Task: estimate the GGA-PBEsol result for ordered AlZrTe0.5Se0.5 (space group P4mm, No. 99).
Answer: heat of formation -0.35 eV/atom

Task: estimate the DFT-LDA result for C10H8Br2F2Sb2Ni (space group P-1, No. 2) (remark: doubtful: it includes the strain energy of another functional's geometry).
Answer: heat of formation 0.03 eV/atom

Task: estimate the GGA-PBEsol result for Au9AlSn2 (space group P4/mmm, No. 123).
Answer: heat of formation -0.10 eV/atom

Task: estimate the HSE06 hybrid DFT result for TiWCo5Pt (space group Pmm2).
Answer: heat of formation 0.18 eV/atom